{"formula": "V4AuGaC2", "sg": "P-6m2", "xc": "r2SCAN meta-GGA", "ρ(300 K) [μΩ-cm]": 25.0}